Calculated properties

Calculations on the CdTe(110) [F-43m]/InF3(01-12) [R-3c] interface with r2SCAN+rVV10 yield a work of separation (WoS) of 0.673 J/m2, a minimum distance across the interface d_min of 2.17 Å and an interfacial dipole shift of -0.644 eV.